{"formula": "V3AuC2", "sg": "P-3m1", "xc": "DFT (r2SCAN)", "bulk modulus B [GPa]": 221}
{"formula": "tetragonal Si3C5", "sg": "I-42m", "xc": "DFT (r2SCAN)", "bulk modulus B [GPa]": 259}